Computed values

| Formula | System | Functional | Remark | O-Si bond distance [angstrom] | O–Si(ads) bond length [angstrom] |
|---|---|---|---|---|---|
| hydroxylated α-cristobalite SiO$_2$(101) (single silanols, 4.9 OH/nm²) | surface O atom (bonded to Si, and to Si of the adsorbate; level with the adsorbate-free surface's top heavy atom) beside the adsorbed product of the step O-H* + SiMe2(NMe2)2 → O-SiMe2(NMe2)* + HNMe2, coverage 0.61 × 10¹⁴ cm⁻² | r2SCAN+rVV10 | the product may have lower forms | 1.61 | 1.64 |